Calculated properties

According to PBE0-D3(BJ)/SMD//B3LYP-D4, the aqueous oxidation of the Si-Si bond of SiH2(OH)-SiH2BH3⁻ (a cluster model of boron-doped silicon) by H2O2 (3 further explicit waters, etchant at 1 mol/L, multistep oxidation) (remark: this method missed its lab check; the change with temperature is unreliable) has a log10 of the Eyring rate per bond in s⁻¹ (80 °C, 1 mol/L of etchant) of -5.0. According to r2SCAN-D4/SMD//B3LYP-D4, the aqueous oxidation of the Si-Si bond of Si(SiH3)(NH2)(OH)-SiH3 (a cluster model of silicon with nitrogen) by peracetic acid (3 further explicit waters, etchant at 1 mol/L, multistep oxidation) (remark: this method missed its lab check; the change with temperature is unreliable) has a log10 of the Eyring rate per bond in s⁻¹ (80 °C, 1 mol/L of etchant) of 6.3. According to LC-ωPBE-D3(BJ)/SMD//B3LYP-D4, the aqueous cleavage of the Si-Cl bond of SiCl3-Cl by water (helped by HF) (3 further explicit waters, etchant at 1 mol/L, associative path) (remark: this method missed its lab check; the change with temperature is unreliable) has a log10 of the Eyring rate per bond in s⁻¹ (80 °C, 1 mol/L of etchant) of 2.3. At the r2SCAN-D4/SMD//B3LYP-D4 level, the aqueous oxidation of the Ge-Si bond of Ge(OH)3-SiH3 (a cluster model of SiGe) by HO2⁻ (3 further explicit waters, etchant at 1 mol/L, multistep oxidation) (remark: this method missed its lab check; the change with temperature is unreliable; ωB97M-V's barriers for Ge and SiGe are far above those from measured etch rates) shows a log10 of the Eyring rate per bond in s⁻¹ (80 °C, 1 mol/L of etchant) of 7.0. According to r2SCAN-D4/SMD//B3LYP-D4, the Sn–O bond-breaking step in the wet etching of SnO2 (modeled by the Sn(OH)3-OSn(OH)3 cluster) by aqueous HO2⁻ with retention of the etchant's O–O bond (3 further explicit waters, etchant at 1 mol/L, a path on which the metal first binds the new group) (remark: this method missed its lab check; the change with temperature is unreliable; the metal has fewer neighbors than in many solids, so may react far more easily than its film; the metal may hold too few waters; ωB97M-V's barriers on metals are below measured ones; forms with a further bridge, which can be much lower, were left out) has a log10 of the Eyring rate per bond in s⁻¹ (80 °C, 1 mol/L of etchant) of 7.0. According to ωB97M-V/C-PCM//B3LYP-D4, the scission of the germanium–fluorine bond of the anion [GeF4-F]⁻ by aqueous OH⁻ (3 further explicit waters, etchant at 1 mol/L, associative path) (remark: this method missed its lab check; the change with temperature is unreliable; continuum solvation is poor at so high a charge) has a log10 of the Eyring rate per bond in s⁻¹ (80 °C, 1 mol/L of etchant) of 3.2. At the ωB97M-V/C-PCM//B3LYP-D4 level, the aqueous cleavage of the Ga-O bond of Ga(OH)2(H2O)-OSn(OH)3 (a cluster model of an oxide of In, Ga, Zn or Sn, such as IGZO or ITO) by HF2⁻ (3 further explicit waters, etchant at 1 mol/L, a path on which the metal first binds the new group) (remark: this method missed its lab check; the change with temperature is unreliable; the metal has fewer neighbors than in many solids, so may react far more easily than its film; the metal may hold too few waters; ωB97M-V's barriers on metals are below measured ones; forms with a further bridge, which can be much lower, were left out) shows a log10 of the Eyring rate per bond in s⁻¹ (80 °C, 1 mol/L of etchant) of 9.6. At the DLPNO-CCSD(T)/CBS//B3LYP-D4 plus ωB97M-V/SMD solvation level, Si–N bond cleavage in SiH3–NHSiH3 (cluster model of H-rich nitride or polysilazane) by HF in aqueous solution (3 further explicit waters, etchant at 1 mol/L, associative path) (remark: this method missed its lab check; the change with temperature is unreliable; ωB97M-V's Si-N barriers are far below those from measured etch rates) shows a log10 of the Eyring rate per bond in s⁻¹ (80 °C, 1 mol/L of etchant) of 2.1.